Calculated properties

| crystal | system | theory | remark | result |
|---|---|---|---|---|
| the aqueous cleavage of the Si-O bond of Si(NH2)(OH)2-OSiH3 (a cluster model of silicon oxynitride) by two HF | 3 further explicit waters, etchant at 1 mol/L, its parts already together, associative path | PBE0-D3(BJ)/SMD//B3LYP-D4 | this method missed its lab check | Gibbs free energy of the reactant complex relative to the separated reactants at 25 °C -11.6 kJ mol⁻¹; first transition-state Gibbs energy referenced to infinitely separated reactants (silicon–fluorine bond formation and 2 hydrogen transfers, 25 °C) 12.2 kJ mol⁻¹; free-energy difference at 25 °C (first intermediate, an adduct, minus separated reactants) -39.1 kJ mol⁻¹; Gibbs free energy change from the free reactants to the second transition state (formation of the Si–F bond and 3 hydrogen transfers) at 25 °C 9.9 kJ mol⁻¹; ΔG of the second intermediate vs. separated reactants (adduct, 25 °C) -33.0 kJ mol⁻¹; relative free energy of TS3 (3 H transfers, 25 °C, isolated reactants = 0) -13.4 kJ mol⁻¹ |
| OH⁻-mediated W–O bond scission in the WO3 model cluster WO2(OH)-OWO2OH in water | 1 extra explicit H2O, 1 M etchant, hydrolysis | LC-ωPBE-D3(BJ)/SMD//B3LYP-D4 | this method missed its lab check; includes the metal's uptake of water; the metal may hold too few waters; with so few waters the separated reactants lie too high, so the etchant seems too reactive; forms with a further bridge, which can be much lower, were left out | Gibbs free energy of the reactant complex relative to the separated reactants at 25 °C -126.3 kJ mol⁻¹ |
| the aqueous cleavage of the Si-H bond of Si(GeH3)3-H (a cluster model of SiGe) by water (helped by H3PO4) | 3 further explicit waters, etchant at 1 mol/L, direct path with no adduct | LC-ωPBE-D3(BJ)/SMD//B3LYP-D4 | this method missed its lab check | Gibbs free energy of the reactant complex relative to the separated reactants at 25 °C 27.9 kJ mol⁻¹; relative Gibbs free energy of the TS for Si–O formation, Si–H cleavage and 4 H transfers at 25 °C (separated reactants = 0) 142.7 kJ mol⁻¹; Gibbs free energy of the product complex relative to the separated reactants at 25 °C -7.2 kJ mol⁻¹ |
| germanium–germanium bond cleavage of GeH(OH)2–GeH3 by acid hydrolysis with H3O⁺ in water, modelling germanium | direct mechanism with no adduct intermediate, 3 additional explicit waters, etchant concentration 1 mol/L | ωB97M-V/C-PCM//B3LYP-D4 | this method missed its lab check; probably too high, as the hydronium must stay beside the bond | Gibbs free energy of the reactant complex relative to the separated reactants at 25 °C 33.6 kJ mol⁻¹; first-step activation free energy measured from the separated reactants (Ge–O formation with Ge–Ge scission and H transfer, 25 °C) 214.3 kJ mol⁻¹; Gibbs energy with respect to the infinitely separated reactants of the intermediate with the bond cleaved and a new group attached to the centre at 25 °C 193.5 kJ mol⁻¹; Gibbs free energy of the product complex relative to the separated reactants at 25 °C 38.9 kJ mol⁻¹ |
| aqueous H2O attack on the Si-O bond of the SiF3-OSi(CH3)3 cluster (silylated oxide or low-k film model) | 3 additional explicit water molecules, pure water, associative mechanism | LC-ωPBE-D3(BJ)/SMD//B3LYP-D4 | this method missed its lab check | Gibbs free energy of the reactant complex relative to the separated reactants at 25 °C 31.3 kJ mol⁻¹; free-energy difference at 25 °C (first intermediate, an adduct, minus separated reactants) 18.7 kJ mol⁻¹; ΔG of the second intermediate vs. separated reactants (adduct, 25 °C) 19.1 kJ mol⁻¹; Gibbs free energy of the third intermediate (adduct) relative to the separated reactants at 25 °C 24.5 kJ mol⁻¹; Gibbs free energy of the fourth transition state (Si-O bond cleavage) relative to the separated reactants at 25 °C 44.3 kJ mol⁻¹ |
| the aqueous cleavage of the Si-Si bond of SiH(SiH3)2-SiH3 (a cluster model of silicon) by HF | no further explicit waters, etchant at 1 mol/L, direct path with no adduct | DLPNO-CCSD(T)/CBS//B3LYP-D4 plus ωB97M-V/SMD solvation | this method missed its lab check | Gibbs free energy of the reactant complex relative to the separated reactants at 25 °C 18.8 kJ mol⁻¹; Gibbs energy of the transition state relative to the separated reactants (Si-F forming, Si-Si breaking and H transfer, 25 °C) 202.8 kJ mol⁻¹; Gibbs free energy of the product complex relative to the separated reactants at 25 °C -58.8 kJ mol⁻¹ |
| cleavage of the Zr–O bond by HCl in water for the Zr(OH)F2-OZr(OH)3 cluster model of ZrO2 | with 3 extra waters treated explicitly, 1 mol L⁻¹ preassembled etchant, metal first coordinates the incoming group | PBE0-D3(BJ)/SMD//B3LYP-D4 | this method missed its lab check; includes the metal's uptake of water; the metal may hold too few waters; forms with a further bridge, which can be much lower, were left out | Gibbs free energy of the reactant complex relative to the separated reactants at 25 °C -82.7 kJ mol⁻¹; free energy of the Zr–Cl bond-forming transition state TS1 relative to the isolated reactants at 25 °C -62.0 kJ mol⁻¹; Gibbs free energy change from the separated reactants to the bond-intact intermediate bearing a new non-water ligand on the metal center at 25 °C -99.3 kJ mol⁻¹; Gibbs free energy change ΔG on going from the separated reactants to the second TS (Zr–O scission) at 25 °C -52.7 kJ mol⁻¹; Gibbs free energy of the product complex relative to the separated reactants at 25 °C -70.0 kJ mol⁻¹ |
| HF2⁻-mediated In–N bond scission in the InN model cluster In(OH)2(H2O)-NHIn(OH)2(H2O) in water | with 3 extra explicit water molecules and 1 M etchant, route where the new group first attaches to the metal | ωB97M-V/C-PCM//B3LYP-D4 | this method missed its lab check; includes the metal's uptake of water; the metal may hold too few waters; forms with a further bridge, which can be much lower, were left out | Gibbs free energy of the reactant complex relative to the separated reactants at 25 °C -69.2 kJ mol⁻¹; Gibbs energy of the In–F bond-forming transition state (TS2) at 25 °C measured from the reactants at infinite separation -57.0 kJ mol⁻¹; TS3 free energy vs. free reactants (In-N bond rupture, 25 °C) -33.3 kJ mol⁻¹ |
| hydrolysis of the Hf–O bond in the HfO2 cluster model HfF3-OHf(OH)3 by H2O in aqueous solution | 3 extra explicit H2O, pure water, hydrolysis reaction | LC-ωPBE-D3(BJ)/SMD//B3LYP-D4 | this method missed its lab check; includes the metal's uptake of water; the metal may hold too few waters; forms with a further bridge, which can be much lower, were left out | Gibbs free energy of the reactant complex relative to the separated reactants at 25 °C -137.0 kJ mol⁻¹; Gibbs free energy of activation for Hf–O bond cleavage at 25 °C relative to the separated reactants -71.4 kJ mol⁻¹; Gibbs free energy of the product complex relative to the separated reactants at 25 °C -93.1 kJ mol⁻¹ |
| the aqueous oxidation of the Si-Ge bond of SiH2(OH)-GeH3 (a cluster model of SiGe) by H2O2 with HF | 3 further explicit waters, etchant at 1 mol/L, its parts already together, multistep oxidation | r2SCAN-D4/SMD//B3LYP-D4 | this method missed its lab check | Gibbs free energy of the reactant complex relative to the separated reactants at 25 °C 12.6 kJ mol⁻¹; first transition-state Gibbs energy referenced to infinitely separated reactants (silicon–oxygen bond formation and 5 hydrogen transfers, 25 °C) 51.1 kJ mol⁻¹; ΔG(INT) vs. separated reactants (adduct, 25 °C) 31.7 kJ mol⁻¹; ΔG of the second saddle point relative to separated reactants, Ge-O bond formation, Si-Ge and O-O bond rupture, 3 H transfers, 25 °C 50.7 kJ mol⁻¹; Gibbs free energy of the product complex relative to the separated reactants at 25 °C -446.1 kJ mol⁻¹ |
| the aqueous cleavage of the Si-H bond of SiH(SiH3)2-H (a cluster model of silicon) by HF | 6 further explicit waters, etchant at 1 mol/L, associative path | ωB97M-V/SMD//B3LYP-D4 | this method missed its lab check | Gibbs free energy of the reactant complex relative to the separated reactants at 25 °C 29.8 kJ mol⁻¹; first transition-state Gibbs energy referenced to infinitely separated reactants (silicon–fluorine bond formation and 2 hydrogen transfers, 25 °C) 77.9 kJ mol⁻¹; ΔG(INT) vs. separated reactants (adduct, 25 °C) 71.8 kJ mol⁻¹; ΔG‡ of TS2 (Si–H scission with H transfer, 25 °C) measured from the separated reactants 83.9 kJ mol⁻¹; Gibbs free energy of the product complex relative to the separated reactants at 25 °C -29.7 kJ mol⁻¹ |
| aqueous cleavage of the Si-O bond of Si-OH at a corner of the cube Si8O12, whose other corners bear H (a cluster model of SiO2) by acid hydrolysis with H3O⁺ | microsolvated by 3 extra waters, 1 mol/L etchant, associative route | ωB97M-V/SMD//B3LYP-D4 | this method missed its lab check; probably too high, as the hydronium must stay beside the bond | Gibbs free energy of the reactant complex relative to the separated reactants at 25 °C 38.0 kJ mol⁻¹; first transition-state Gibbs energy referenced to infinitely separated reactants (silicon–oxygen bond formation and 2 hydrogen transfers, 25 °C) 87.5 kJ mol⁻¹; ΔG(INT) vs. separated reactants (adduct, 25 °C) 83.3 kJ mol⁻¹; Gibbs free energy of TS2 (Si–O bond cleavage with 2 H transfers) relative to the separated reactants at 25 °C 91.7 kJ mol⁻¹; Gibbs free energy of the product complex relative to the separated reactants at 25 °C 36.7 kJ mol⁻¹ |
| H2SO5-induced Ge–Ge bond oxidation in a GeH(OH)2-GeH3 cluster modeling elemental Ge under aqueous conditions | +3 explicit H2O, [preassociated etchant] = 1 M, stepwise oxidation | r2SCAN-D4/SMD//B3LYP-D4 | this method missed its lab check | Gibbs free energy of the reactant complex relative to the separated reactants at 25 °C 7.7 kJ mol⁻¹; free energy of the Ge–O bond-forming transition state TS1 relative to the isolated reactants at 25 °C 35.4 kJ mol⁻¹; free-energy difference at 25 °C (first intermediate, an adduct, minus separated reactants) 24.2 kJ mol⁻¹; G_rel of the 2nd TS (H transfer, 25 °C, reference: reactants at infinite separation) 22.3 kJ mol⁻¹; ΔG of the second intermediate vs. separated reactants (adduct, 25 °C) 18.3 kJ mol⁻¹; Gibbs energy of the third transition state relative to the separated reactants (2 Ge-O bonds form, Ge-Ge breaks and O-O breaks, 25 °C) 47.3 kJ/mol |
| the aqueous cleavage of the Si-Ge bond of Si(GeH3)(OH)2-GeH3 (a cluster model of SiGe) by OH⁻ | no further explicit waters, etchant at 1 mol/L, associative path | LC-ωPBE-D3(BJ)/SMD//B3LYP-D4 | this method missed its lab check; with so few waters the separated reactants lie too high, so the etchant seems too reactive | Gibbs free energy of the reactant complex relative to the separated reactants at 25 °C -51.2 kJ mol⁻¹; first transition-state free energy with respect to infinitely separated reactants (silicon–oxygen bond formation and hydrogen transfer, 25 °C) 6.7 kJ mol⁻¹; free-energy difference at 25 °C (first intermediate, an adduct, minus separated reactants) -41.3 kJ mol⁻¹; relative Gibbs energy ΔG of INT2 (bond cleaved, incoming group bound to the central atom, 25 °C, separated reactants as zero) -72.2 kJ mol⁻¹; G(TS3, H transfer) − G(isolated reactants) at 25 °C -62.3 kJ mol⁻¹; Gibbs free energy of the product complex relative to the separated reactants at 25 °C -127.0 kJ mol⁻¹ |
| H2SO5-induced oxidation in water of the Ge–Si linkage in a GeH(OH)2–SiH3 cluster representing SiGe | +3 explicit H2O, [preassociated etchant] = 1 M, stepwise oxidation | ωB97M-V/SMD//B3LYP-D4 | this method missed its lab check | Gibbs free energy of the reactant complex relative to the separated reactants at 25 °C 3.3 kJ mol⁻¹; first transition-state Gibbs energy referenced to infinitely separated reactants (silicon–oxygen bond formation and 2 hydrogen transfers, 25 °C) 73.6 kJ mol⁻¹; Gibbs energy at 25 °C of intermediate 1 (bond not yet cleaved) with respect to the infinitely separated reactants 72.0 kJ mol⁻¹; Gibbs free energy of TS2 (Ge–Si bond cleavage with H transfer) relative to the separated reactants at 25 °C 77.5 kJ mol⁻¹; G_IM2 − ΣG(isolated reactants) at 25 °C (bond-cleaved intermediate with the vacated site unoccupied) 0.8 kJ mol⁻¹; Gibbs energy of the third transition state relative to the separated reactants (Ge-O forms, O-O breaks and 3 H transfers, 25 °C) 48.0 kJ/mol |
| NH2O⁻-induced Si–Si bond breaking in SiH(OSiH3)2–SiH3 in water (cluster model for native silicon oxide) | microsolvated by 3 extra waters, 1 mol/L etchant, associative route | LC-ωPBE-D3(BJ)/SMD//B3LYP-D4 | this method missed its lab check | Gibbs free energy of the reactant complex relative to the separated reactants at 25 °C 30.2 kJ mol⁻¹; free-energy difference at 25 °C (first intermediate, an adduct, minus separated reactants) -13.2 kJ mol⁻¹; free energy of the Si–Si cleavage transition state TS2 at 25 °C relative to the reactants at infinite separation 20.9 kJ mol⁻¹; relative Gibbs energy ΔG of INT2 (bond cleaved, incoming group bound to the central atom, 25 °C, separated reactants as zero) 13.0 kJ mol⁻¹; G(TS3, H transfer) − G(isolated reactants) at 25 °C 30.2 kJ mol⁻¹; Gibbs free energy of the product complex relative to the separated reactants at 25 °C -107.2 kJ mol⁻¹ |
| hydrolysis of the Si–O bond in the SiO2 cluster model Si(OH)2F-OSi(OH)3 by H2O in aqueous solution | 2 additional explicit water molecules, pure water, associative mechanism | ωB97M-V/C-PCM//B3LYP-D4 | this method missed its lab check | Gibbs free energy of the reactant complex relative to the separated reactants at 25 °C 2.1 kJ mol⁻¹; free energy of the Si–O bond-forming transition state TS1 relative to the isolated reactants at 25 °C 31.0 kJ mol⁻¹; free-energy difference at 25 °C (first intermediate, an adduct, minus separated reactants) 33.7 kJ mol⁻¹; ΔG of the second intermediate vs. separated reactants (adduct, 25 °C) 61.6 kJ mol⁻¹; Gibbs free energy of the third intermediate (adduct) relative to the separated reactants at 25 °C 47.0 kJ mol⁻¹; Gibbs free energy of the fourth transition state (Si-O bond cleavage) relative to the separated reactants at 25 °C 48.6 kJ mol⁻¹ |
| SiH(OH)2-NHSiH3 + N(CH3)4⁺/OH⁻ reaction in water (Si–N cleavage, silicon nitride cluster model) | 3 additional explicit water molecules, 1 M preassociated etchant, associative pathway | ωB97M-V/SMD//B3LYP-D4 | this method missed its lab check | Gibbs free energy of the reactant complex relative to the separated reactants at 25 °C -20.0 kJ mol⁻¹; free energy of the Si–O bond-forming transition state TS1 relative to the isolated reactants at 25 °C 33.6 kJ mol⁻¹; ΔG(INT) vs. separated reactants (adduct, 25 °C) -1.9 kJ mol⁻¹; Gibbs free energy of TS2 (Si–N bond cleavage with 2 H transfers) relative to the separated reactants at 25 °C 41.2 kJ mol⁻¹; Gibbs free energy of the product complex relative to the separated reactants at 25 °C -41.0 kJ mol⁻¹ |
| aqueous cleavage of the Si-C bond of Si(OH)2F-CH2SiH3 (a cluster model of SiC or SiCO) by F⁻ with NH4⁺ | 3 additional explicit water molecules, 1 M preassociated etchant, associative pathway | ωB97M-V/C-PCM//B3LYP-D4 | this method missed its lab check | Gibbs free energy of the reactant complex relative to the separated reactants at 25 °C 5.0 kJ mol⁻¹; free energy of the Si–F bond-forming transition state TS1 relative to the isolated reactants at 25 °C 32.7 kJ mol⁻¹; ΔG(INT) vs. separated reactants (adduct, 25 °C) 9.4 kJ mol⁻¹; ΔG‡(TS2) with respect to the separated reactants for Si–C scission with H transfer at 25 °C 144.1 kJ mol⁻¹; Gibbs free energy of the product complex relative to the separated reactants at 25 °C -81.5 kJ mol⁻¹ |
| aqueous cleavage of the Ge-O bond of GeH2(GeH3)-OH (a cluster model of germanium) by OH⁻ | microsolvated by 3 extra waters, 1 mol/L etchant, associative route | PBE0-D3(BJ)/SMD//B3LYP-D4 | this method missed its lab check | Gibbs free energy of the reactant complex relative to the separated reactants at 25 °C 11.9 kJ mol⁻¹; first transition-state free energy with respect to infinitely separated reactants (germanium–oxygen bond formation and hydrogen transfer, 25 °C) 42.0 kJ mol⁻¹; ΔG(INT) vs. separated reactants (adduct, 25 °C) 36.0 kJ mol⁻¹; Gibbs free energy of TS2 (Ge–O bond cleavage with H transfer) relative to the separated reactants at 25 °C 42.7 kJ mol⁻¹; Gibbs free energy of the product complex relative to the separated reactants at 25 °C 12.0 kJ mol⁻¹ |
| H2SO5-induced oxidation in water of the Ge–Si linkage in a Ge(SiH3)2(OH)–SiH3 cluster representing SiGe | 3 extra waters included explicitly, relative to the preassociated etchant at 1 M, single-step oxidation path | r2SCAN-D4/SMD//B3LYP-D4 | this method missed its lab check | Gibbs free energy of the reactant complex relative to the separated reactants at 25 °C 10.9 kJ mol⁻¹; free-energy barrier relative to infinitely separated reactants, Ge-O forms, Si-O forms, Ge-Si breaks, O-O breaks, 2 H transfers, 25 °C 48.3 kJ mol⁻¹; Gibbs free energy of the product complex relative to the separated reactants at 25 °C -426.8 kJ mol⁻¹ |
| Si-O bond breaking in Si(OH)3-OSi(CH3)3 by acid hydrolysis with aqueous H3O⁺, as a cluster model of a silylated oxide or low-k film | microsolvated by 3 extra waters, 1 mol/L etchant, associative route | LC-ωPBE-D3(BJ)/SMD//B3LYP-D4 | this method missed its lab check; probably too high, as the hydronium must stay beside the bond | Gibbs free energy of the reactant complex relative to the separated reactants at 25 °C 29.7 kJ mol⁻¹; ΔG(INT) vs. separated reactants (adduct, 25 °C) 90.9 kJ mol⁻¹; Gibbs free energy of TS2 (Si–O bond cleavage with H transfer) relative to the separated reactants at 25 °C 90.1 kJ mol⁻¹; Gibbs free energy of the product complex relative to the separated reactants at 25 °C 49.8 kJ mol⁻¹ |
| the aqueous cleavage of the Al-O bond of AlCl2(H2O)-OAl(OH)2(H2O) (a cluster model of Al2O3) by HF | 3 further explicit waters, etchant at 1 mol/L, a path on which the metal first binds the new group | LC-ωPBE-D3(BJ)/SMD//B3LYP-D4 | this method missed its lab check; includes the metal's uptake of water; the metal may hold too few waters; forms with a further bridge, which can be much lower, were left out | Gibbs free energy of the reactant complex relative to the separated reactants at 25 °C -38.2 kJ mol⁻¹; free energy of the Al–F bond-forming transition state TS1 relative to the isolated reactants at 25 °C 2.6 kJ mol⁻¹; Gibbs free energy change from the separated reactants to the bond-intact intermediate bearing a new non-water ligand on the metal center at 25 °C -48.2 kJ mol⁻¹; Gibbs free energy change ΔG on going from the separated reactants to the second TS (Al–O scission) at 25 °C -12.2 kJ mol⁻¹; Gibbs free energy of the product complex relative to the separated reactants at 25 °C -37.0 kJ mol⁻¹ |
| the aqueous oxidation of the Si-H bond of Si(OH)-H on an edge of a ten-atom cage cut from silicon and capped with H, as on a (100) face (a cluster model of silicon) by H2O2 with NH3 | 3 further explicit waters, etchant at 1 mol/L, its parts already together, multistep oxidation | ωB97M-V/C-PCM//B3LYP-D4 | this method missed its lab check | Gibbs free energy of the reactant complex relative to the separated reactants at 25 °C 24.6 kJ mol⁻¹; first transition-state free energy with respect to infinitely separated reactants (silicon–oxygen bond formation and hydrogen transfer, 25 °C) 44.9 kJ mol⁻¹; ΔG(INT) vs. separated reactants (adduct, 25 °C) 33.8 kJ mol⁻¹; Gibbs free energy of the product complex relative to the separated reactants at 25 °C -412.1 kJ mol⁻¹ |
| Si-Si cleavage by HF2⁻(aq) in silicon modeled as the SiH3-SiH3 cluster | direct mechanism with no adduct intermediate, 6 additional explicit waters, etchant concentration 1 mol/L | LC-ωPBE-D3(BJ)/SMD//B3LYP-D4 | this method missed its lab check | Gibbs free energy of the reactant complex relative to the separated reactants at 25 °C 28.8 kJ mol⁻¹; Gibbs free energy of the transition state (Si–F formation, Si–Si cleavage and 2 H transfers) relative to the separated reactants at 25 °C 112.5 kJ mol⁻¹; Gibbs free energy of the product complex relative to the separated reactants at 25 °C -60.9 kJ mol⁻¹ |
| the aqueous cleavage of the Zr-N bond of ZrF3-NHZr(OH)3 (a cluster model of the oxidised surface of a nitride of Zr) by OH⁻ | 3 further explicit waters, etchant at 1 mol/L, hydrolysis | ωB97M-V/SMD//B3LYP-D4 | this method missed its lab check; includes the metal's uptake of water; the metal may hold too few waters; forms with a further bridge, which can be much lower, were left out | Gibbs free energy of the reactant complex relative to the separated reactants at 25 °C -229.8 kJ mol⁻¹ |
| B–O bond cleavage in BF2-OSi(OH)3 (a borosilicate glass cluster model) by H2F3⁻ in aqueous solution | microsolvated by 3 extra waters, 1 mol/L etchant, associative route | ωB97M-V/SMD//B3LYP-D4 | this method missed its lab check | Gibbs free energy of the reactant complex relative to the separated reactants at 25 °C 0.5 kJ mol⁻¹; free-energy difference at 25 °C (first intermediate, an adduct, minus separated reactants) -37.6 kJ mol⁻¹; ΔG of the second intermediate vs. separated reactants (adduct, 25 °C) -19.9 kJ mol⁻¹; Gibbs energy of the third transition state relative to the separated reactants (B-F forms and B-O breaks, 25 °C) 23.5 kJ/mol; Gibbs free energy of the product complex relative to the separated reactants at 25 °C -79.1 kJ mol⁻¹ |
| the aqueous cleavage of the Zn-O bond of Zn(OH)(H2O)2-OGa(OH)2(H2O) (a cluster model of an oxide of In, Ga, Zn or Sn, such as IGZO or ITO) by H2O2 (keeping its O-O bond) | 3 further explicit waters, etchant at 1 mol/L, a path on which the metal first binds the new group | LC-ωPBE-D3(BJ)/SMD//B3LYP-D4 | this method missed its lab check; includes the metal's uptake of water; the metal may hold too few waters; forms with a further bridge, which can be much lower, were left out | Gibbs free energy of the reactant complex relative to the separated reactants at 25 °C 1.3 kJ mol⁻¹; Gibbs free energy of the product complex relative to the separated reactants at 25 °C 14.0 kJ mol⁻¹ |
| the aqueous cleavage of the Si-N bond of Si(CH3)3-NHSiH3 (a cluster model of SiCN) by HF2⁻ with NH4⁺ | 3 further explicit waters, etchant at 1 mol/L, its parts already together, direct path with no adduct | ωB97M-V/SMD//B3LYP-D4 | this method missed its lab check | Gibbs free energy of the reactant complex relative to the separated reactants at 25 °C 29.2 kJ mol⁻¹; free-energy barrier from the separated reactants for Si–F bond formation and Si–N bond cleavage at 25 °C 62.3 kJ mol⁻¹; Gibbs free energy of the product complex relative to the separated reactants at 25 °C -8.7 kJ mol⁻¹ |
| aqueous cleavage of the Ge-Ge bond of GeH3-GeH3 (a cluster model of germanium) by HF with H3O⁺ | with 3 extra waters treated explicitly, 1 mol L⁻¹ preassembled etchant, direct pathway involving no adduct | LC-ωPBE-D3(BJ)/SMD//B3LYP-D4 | this method missed its lab check | Gibbs free energy of the reactant complex relative to the separated reactants at 25 °C 29.0 kJ mol⁻¹; Gibbs free energy of the product complex relative to the separated reactants at 25 °C 21.3 kJ mol⁻¹ |
| wet-etch step cleaving the Si-H bond of Si(GeH3)3-H (SiGe cluster model) with HF2⁻ and NH4⁺ in water | 3 additional explicit water molecules, 1 M preassociated etchant, associative pathway | ωB97M-V/C-PCM//B3LYP-D4 | this method missed its lab check | Gibbs free energy of the reactant complex relative to the separated reactants at 25 °C 41.1 kJ mol⁻¹; ΔG(INT) vs. separated reactants (adduct, 25 °C) 68.1 kJ mol⁻¹; ΔG‡ of TS2 (Si–H scission with H transfer, 25 °C) measured from the separated reactants 95.0 kJ mol⁻¹; Gibbs free energy of the product complex relative to the separated reactants at 25 °C -29.8 kJ mol⁻¹ |
| the aqueous cleavage of the Si-N bond of Si(NHSiH3)(NH2)2-NH2 (a cluster model of silicon nitride) by F⁻ with NH4⁺ | 3 further explicit waters, etchant at 1 mol/L, its parts already together, associative path | PBE0-D3(BJ)/SMD//B3LYP-D4 | this method missed its lab check | Gibbs free energy of the reactant complex relative to the separated reactants at 25 °C 20.0 kJ mol⁻¹; free energy of the Si–F bond-forming transition state TS1 relative to the isolated reactants at 25 °C 43.0 kJ mol⁻¹; ΔG(INT) vs. separated reactants (adduct, 25 °C) -18.6 kJ mol⁻¹; Gibbs free energy change ΔG on going from the separated reactants to the second TS (Si–N scission) at 25 °C 7.2 kJ mol⁻¹; Gibbs free energy of the product complex relative to the separated reactants at 25 °C -54.7 kJ mol⁻¹ |